DFT results

We ran r2SCAN+rVV10 on a free-standing (101) slab of polar orthorhombic (Pca21) HfO2 with 8 cation layers (1 by 2 cell, polar axis c, positive face gains 1 F⁻ and negative face has as many O swapped out for F per 73 Å² cell) (remark: not checked against measurements) and found that its average cation Bader charge in cation layer 1 (counted from the positive polar surface) is 2.59 e, its average cation Bader charge in cation layer 2 (counted from the positive polar surface) is 2.64 e, its average cation Bader charge in cation layer 3 (counted from the positive polar surface) is 2.66 e, its average cation Bader charge in cation layer 4 (counted from the positive polar surface) is 2.66 e, its average cation Bader charge in cation layer 5 (counted from the positive polar surface) is 2.66 e and its average cation Bader charge in cation layer 6 (counted from the positive polar surface) is 2.67 e.

We ran r2SCAN+rVV10 on a free-standing (111) slab of polar orthorhombic (Pca21) ZrO2 with 5 cation layers (biaxially strained by -3%, bare surfaces, polar axis [001], surface polarity assigned as cut) (remark: not checked against measurements; the film left that phase as it relaxed, and what it became depends on the search) and found that its average cation Bader charge in cation layer 1 (counted from the positive polar surface) is 2.68 e, its average cation Bader charge in cation layer 2 (counted from the positive polar surface) is 2.69 e, its average cation Bader charge in cation layer 3 (counted from the positive polar surface) is 2.69 e, its average cation Bader charge in cation layer 4 (counted from the positive polar surface) is 2.69 e and its average cation Bader charge in cation layer 5 (counted from the positive polar surface) is 2.68 e.

When a free-standing (101) slab of polar orthorhombic (Pca21) Hf0.5Zr0.5O2 with 6 cation layers (polar axis along c, alternating Hf and Zr planes, 1 OH⁻ adsorbed on the positive surface and 1 H⁺ on the negative surface per 37 Å² cell) is calculated with r2SCAN+rVV10 (remark: not checked against measurements), the average cation Bader charge in cation layer 1 (counted from the positive polar surface) is 2.61 e, the average cation Bader charge in cation layer 2 (counted from the positive polar surface) is 2.65 e, the average cation Bader charge in cation layer 3 (counted from the positive polar surface) is 2.68 e, the average cation Bader charge in cation layer 4 (counted from the positive polar surface) is 2.67 e, the average cation Bader charge in cation layer 5 (counted from the positive polar surface) is 2.67 e and the average cation Bader charge in cation layer 6 (counted from the positive polar surface) is 2.60 e.